{"formula": "Ru₄Ba₄As₃PF₄", "sg": "I4mm, No. 107", "xc": "vdW-DF-C09", "remark": "doubtful: it includes the strain energy of another functional's geometry", "mixing energy relative to BaRuPF and BaRuAsF in the P4/nmm structure [meV atom⁻¹]": -1.412}